{"formula": "perovskite KNiF3", "sg": "Pm-3m", "case": "(100) surface, ending in KF over NiF2, from the bulk band edges", "xc": "r2SCAN+U", "electron affinity [eV]": 0.88}
{"formula": "chalcopyrite CuBS2", "case": "(102) face, terminated by S over Cu2B2S2, from the bulk band edges", "xc": "r2SCAN", "electron affinity [eV]": 3.48}
{"formula": "Al2HfO5 (aluminum hafnium oxide)", "sg": "Cmcm, no. 63", "case": "(010) face, terminated by 2 O over 2 Al, from the bulk band edges", "xc": "HSE06", "electron affinity [eV]": 2.57}
{"formula": "dithallium tritelluride", "sg": "C2/c, no. 15", "case": "(100) face, terminated by Te over Tl, from the bulk band edges", "xc": "r2SCAN+rVV10", "electron affinity [eV]": 4.20}
{"formula": "LiNdTi2O6 (lithium neodymium titanium oxide)", "sg": "Pmc21, no. 26", "case": "(010) face, terminated by 2 O over O and Li, from the bulk band edges", "xc": "HSE06", "remark": "4f levels left out", "electron affinity [eV]": 3.08}
{"formula": "B8 beryllium selenide", "case": "(10-10) face, terminated by Se over 2 Be, from the bulk band edges", "xc": "HSE06", "electron affinity [eV]": 4.92}
{"formula": "CsYMo2O8", "sg": "P2/c", "case": "(10-1) surface, ending in half a plane of O over O, from the bulk band edges", "xc": "HSE06", "electron affinity [eV]": 3.49}
{"formula": "potassium orthostannate", "sg": "P-1, no. 2", "case": "(101) face, terminated by K over K and O, from the bulk band edges", "xc": "HSE06", "electron affinity [eV]": 0.27}
{"formula": "shimazakiite-4O (calcium pyroborate)", "case": "(100) face, terminated by CaO (out of Ca2BO4) over CaBO3 (out of Ca2BO4) and B, from the bulk band edges", "xc": "r2SCAN", "electron affinity [eV]": 0.06}
{"formula": "ZnIn2SnSb4", "sg": "I-42m", "case": "(001) surface, ending in half a plane of In over 2 Sb, from the bulk band edges", "xc": "HSE06", "electron affinity [eV]": 4.04}
{"formula": "Cu2Mn3O8", "sg": "C2/m", "case": "(31-1) surface, ending in O over MnO2, from the bulk band edges", "xc": "r2SCAN+U", "electron affinity [eV]": 5.82}
{"formula": "SrCrTeO6", "sg": "P312, no. 149", "case": "(0001) face, terminated by half a plane of Sr over 3 O, from the bulk band edges", "xc": "HSE06", "electron affinity [eV]": 2.15}
{"formula": "Rb2NaMoF6 (rubidium sodium molybdenum fluoride)", "sg": "Fm-3m, no. 225", "case": "(100) face, terminated by half a plane of Rb over F, from the bulk band edges", "xc": "HSE06", "electron affinity [eV]": -0.61}
{"formula": "HfSnO4", "sg": "Cmmm", "case": "(110) surface, ending in O over Hf, from the bulk band edges", "xc": "r2SCAN", "electron affinity [eV]": 5.09}
{"formula": "YAlS3", "sg": "Pnma", "case": "(121) surface, ending in S (out of 3 S) over 2 S (out of 3 S) and S, from the bulk band edges", "xc": "HSE06", "electron affinity [eV]": 3.38}
{"formula": "V2Fe3Ge2 (vanadium iron germanide)", "sg": "R3m, no. 160", "case": "(10-11) face, terminated by half a plane of Ge over Fe, V, Fe, Ge and Fe, from the bulk band edges", "xc": "r2SCAN", "electron affinity [eV]": 4.18}